DFT results

* second intermediate in the aqueous cleavage of the B-N bond of B(NH2)2-NHB(NH2)2 (a cluster model of boron nitride) by HF, 3 further explicit waters, etchant at 1 mol/L, associative path; at this point: adduct: ωB97M-V/SMD//B3LYP-D4 B(central)–N(leaving) Wiberg index 0.69, charge of the central B in Knizia's intrinsic atomic orbital scheme 0.87 e, q$_{IAO}$(leaving N) -0.73 e, Wiberg index of the B–F bond just formed 0.72
* bare Au(111) surface, ordered monolayer of the phosphonic acid C11H25O3P (R-PO(OH)2 → RPO3H* + ½ H2, R = undecyl), 4.58 molecules per nm², 1 per cell: BEEF-vdW on rev-vdW-DF2 geometries (remark: not checked against measurements; without the herringbone reconstruction) reaction energy per molecule relative to the uncoated surface and gas-phase molecules (negative = favorable) -0.64 eV, bare-substrate work function 5.34 eV
* rutile titanium dioxide (space group #136), ruthenium incorporated on the titanium sublattice, net spin 3 μB at charge +1 and 2 μB at charge 0, in a metastable form at charge +1: r2SCAN + one-dimensional multiphonon theory with HSE06 coupling (remark: the carrier changes its orbital on the way; depends on the cell's size; from an extrapolated curve; other routes probably dominate; depends on where the coupling is taken; such values missed their lab check badly, and real capture can be far faster) direct nonradiative multiphonon electron capture cross section at room temperature, initial charge state +1 2e-17 cm²
* bare Mo(110) surface, ordered monolayer of the alcohol C10H5F17O (R-OH → RO* + ½ H2, R = 1H,1H,2H,2H-perfluorodecyl), 2.38 molecules per nm², 1 per cell: optB88-vdW on rev-vdW-DF2 geometries (remark: not checked against measurements) reaction energy per molecule relative to the uncoated surface and gas-phase molecules (negative = favorable) -2.85 eV
* α-Al$_2$O$_3$(0001) bearing 15.3 bridging OH per nm² (hydroxylated), reaction O-H* + NbF5 → O-NbF4* + HF (first ligand exchange), 1.37 nm² cell: r2SCAN+rVV10 length of the newly formed Nb–O bond in the product 1.91 Å
* zinc-blende ZnSe (space group F-43m), Al on Zn's site next to N on Se's site, charge 0, atom: N with 1 Al at 1.85 Å and 3 Zn at 2.02 Å, part of the defect: PBEsol ΔSCF on r2SCAN geometries (remark: such values missed their lab check) N 1s binding energy minus that of nitrogen substituting for selenium in charge state -1 0.65 eV
* the third transition state in the aqueous cleavage of the Ge-Ge bond of Ge(GeH3)(OH)F-GeH3 (a cluster model of germanium) by HF, 3 further explicit waters, etchant at 1 mol/L, associative path; at this point: H transfer: ωB97M-V/SMD//B3LYP-D4 charge of the central Ge in Knizia's intrinsic atomic orbital scheme 1.44 e, q$_{IAO}$(leaving Ge) -0.19 e
* amorphous GeS2, reaction Ge-S + HCl → Ge-Cl + H-S of one molecule with one Ge-S bond, at one 2.34 Å bond picked for a low transition state, with the attacked Ge bonded to 2 S, and the leaving S to 2 Ge at an angle of 83° to the bond: rev-vdW-DF2 on r2SCAN+rVV10 geometries (remark: barely checked against measurements; a learned potential made the glass; probably about 0.2 eV too low, to judge by coupled cluster on molecules) E$_{TS}$ (vs. free gas + empty glass) 0.07 eV, E$_a$ (from the molecule's lowest state next to the bond) 0.17 eV